| compound | space group | system | theory | G0W0 quasiparticle band gap including spin-orbit coupling (r2SCAN starting point) [eV] | CBM spin splitting (G0W0+SOC, r²SCAN starting point) [eV] | position of the lowest empty d state relative to the CBM from r²SCAN-based G₀W₀ with spin-orbit coupling [eV] |
|---|---|---|---|---|---|---|
| CaMn2As2 | P-3m1 | start: r²SCAN | spin-polarised G₀W₀@r²SCAN (with PBE+U's spin-orbit coupling added) | 0.85 | 0.00 | 0.00 |